## ScF3(100), fivefold site, reaction ScCl3* → Sc vacancy + ScCl3(g) at a top Sc atom (originally bonded to 5 F), in-plane supercell area: 1.62 nm2
r2SCAN+rVV10 results
remark: not checked against measurements; a state may be metastable; the vacancy's form may be peculiar to r2SCAN+rVV10
energy required for desorption of the etch product: 5.15 eV